Computed values

a Si dangling bond (backed by three C) near the interface of SiO2 on 4H-SiC(11-20), 0.8 Å into the 4H-SiC from interface 1 by HSE06 (remark: one site in one model) -> net spin magnetic moment in charge state +1 0.00 μB, shortest interatomic distance from the Si atom to a bonded neighbour, C, charge state +1 1.749 Å, Q(Si) from IAO analysis, charge state +1 1.19 e
missing O atom near the interface of amorphous SiO2 with amorphous InGaZnO4, atomistic model 2, 4.4 Å from interface 2 in a-SiO2, coordinated by 2 Si by HSE06 (remark: one site in one model) -> net spin magnetic moment in charge state 0 0.00 μB, shortest distance between Si atoms on opposite sides of the vacancy, charge state 0 2.39 Å
missing O atom with H added, near the boundary of amorphous Al2O3 on amorphous InGaZnO4, 0.2 Å deep in a-InGaZnO4, measured from interface 1 by HSE06 (remark: one site in one model) -> net spin magnetic moment in charge state +1 0.00 μB, shortest interatomic distance from the H atom to a bonded neighbour, Ga, charge state +1 1.6 Å, Q(H) from IAO analysis, charge state +1 -0.28 e